Formula	Method	Remark	Result
orthorhombic ThSe2(100) grown on cubic AlAs(110)	r2SCAN+rVV10	-	W_sep 0.433 J/m2; shortest nearest-neighbor distance across the interface 2.32 Å; interfacial dipole energy 0.506 eV
tetragonal CuAl2(101) grown on cubic MgAl2O4(110)	r2SCAN+rVV10	this method failed a lab check: work of separation	W_sep 1.25 J/m2
P21/m Pt6Si5(001) on F-43m BeS(111)B	r2SCAN+rVV10	this method failed a lab check: work of separation	W_sep 1.62 J/m2
cubic LuPd(110) grown on orthorhombic Sr2SnS4(100), fit 2	r2SCAN+rVV10	this method failed a lab check: work of separation	W_sep 1.78 J/m2
P63/mmc PdTe(10-10) on P-6m2 NbN(10-10), fit 3	r2SCAN+rVV10	-	W_sep 0.529 J/m2; shortest nearest-neighbor distance across the interface 2.35 Å; contact potential difference V_CPD -0.621 eV
β′-NbRu(101) grown on cubic CeO2(110)	r2SCAN+rVV10	this method failed a lab check: work of separation	W_sep 2.55 J/m2
cubic Ca(110) grown on monoclinic Al2O3(100)	r2SCAN+rVV10	this method failed a lab check: work of separation	W_sep 0.572 J/m2
orthorhombic CaNb2O4(100) grown on cubic BaZrO3(100)	r2SCAN+rVV10	-	W_sep 0.957 J/m2; shortest nearest-neighbor distance across the interface 2.15 Å; interfacial dipole energy 1.19 eV
P21/c As2S3(010) on R-3c Al2O3(0001)	r2SCAN+rVV10	-	W_sep 0.498 J/m2; shortest nearest-neighbor distance across the interface 2.45 Å; interfacial dipole energy -1.06 eV
Fm-3m CaF2(110) on Fd-3m Ca2Nb2O7(110)	r2SCAN+rVV10	-	W_sep 0.990 J/m2; shortest nearest-neighbor distance across the interface 2.11 Å; interfacial dipole energy -0.907 eV
cubic MgPd(111) grown on tetragonal NbPd3(101)	r2SCAN+rVV10	-	W_sep 3.75 J/m2; shortest nearest-neighbor distance across the interface 2.51 Å; contact potential difference V_CPD -0.203 eV
perovskite YScO3(110) grown on foordite SnNb2O6(100)	r2SCAN+rVV10	-	W_sep 1.11 J/m2; shortest nearest-neighbor distance across the interface 2.16 Å; interfacial dipole energy -1.04 eV
R-3m Sb(0001) on Pm-3m CoGa(110)	r2SCAN+rVV10	-	W_sep 1.32 J/m2; shortest nearest-neighbor distance across the interface 2.44 Å; contact potential difference V_CPD -0.784 eV
Ibam V6Si5(010) on Fm-3m SrO(100)	r2SCAN+rVV10	this method failed a lab check: work of separation	W_sep 1.09 J/m2
ZrSi2-type HfGe2(010) grown on bcc Mo(110)	r2SCAN+rVV10	-	W_sep 4.32 J/m2; shortest nearest-neighbor distance across the interface 2.55 Å; contact potential difference V_CPD -0.790 eV
P4/nmm NdSF(001) on Pm-3m BaSnO3(110), fit 2	r2SCAN+rVV10	-	W_sep 1.11 J/m2; shortest nearest-neighbor distance across the interface 2.34 Å; interfacial dipole energy 1.65 eV
Pm-3m TbHg(110) on P6/mmm LaGa2(10-11)	r2SCAN+rVV10	-	W_sep 1.89 J/m2; shortest nearest-neighbor distance across the interface 2.83 Å; contact potential difference V_CPD 0.0152 eV
P21 Te2O5(001) on P-3m1 Mg3Sb2(10-11)	r2SCAN+rVV10	-	W_sep 0.879 J/m2; shortest nearest-neighbor distance across the interface 1.94 Å; interfacial dipole energy 1.17 eV
tetragonal AgAlSe2(110) grown on hexagonal BeO(10-10)	r2SCAN+rVV10	-	W_sep 0.863 J/m2; shortest nearest-neighbor distance across the interface 1.87 Å; interfacial dipole energy 1.09 eV
cubic CsF(110) grown on orthorhombic Ba2ZnSb2(010)	r2SCAN+rVV10	-	W_sep 0.520 J/m2; shortest nearest-neighbor distance across the interface 2.52 Å; interfacial dipole energy -2.36 eV
tetragonal Ba4Sb2O(101) grown on β-BaO2H2(10-1)	r2SCAN+rVV10	-	W_sep 0.748 J/m2; shortest nearest-neighbor distance across the interface 2.50 Å; interfacial dipole energy 0.253 eV
cubic TaN(100) grown on cubic KCl(100), fit 2	r2SCAN+rVV10	this method failed a lab check: work of separation	W_sep 0.465 J/m2
fcc Al(100) grown on tetragonal Ti5Se4(110)	r2SCAN+rVV10	-	W_sep 1.14 J/m2; shortest nearest-neighbor distance across the interface 2.74 Å; contact potential difference V_CPD 0.763 eV
orthorhombic BaB2Se6(001) grown on cubic Na2Se(110)	r2SCAN+rVV10	-	W_sep 0.303 J/m2; shortest nearest-neighbor distance across the interface 2.92 Å; interfacial dipole energy 0.700 eV